Calculated properties

[PBEsol, at the excited state's structure] BaGdO2F in Imma: energy gap from the Ce³⁺ 5d level up to the bottom of the conduction band = 0.69 eV
[r2SCAN+U, at the excited state's structure] Gd₂LuYSi₂O₁₀ in P-1: energy gap from the Ce³⁺ 5d level up to the bottom of the conduction band = 0.81 eV
[r2SCAN+U, at the excited state's structure] Y₂Be₂SiO₇ in P2₁, site: Y1: energy gap from the Ce³⁺ 5d level up to the bottom of the conduction band = 1.32 eV
[r2SCAN+U, at the excited state's structure] ordered Na₀.₅Li₀.₅CaLuSiO₄F₂ in I4₁/acd: energy gap from the Ce³⁺ 5d level up to the bottom of the conduction band = 1.62 eV
[PBEsol, at the excited state's structure] Ca₂Gd₄Al₇Si₃O₂₃N in C2, site: Gd4: energy gap from the Ce³⁺ 5d level up to the bottom of the conduction band = 0.85 eV
[r2SCAN+U, at the excited state's structure] Sr₂LaAlO₅ in P2₁/c: energy gap from the Ce³⁺ 5d level up to the bottom of the conduction band = 0.61 eV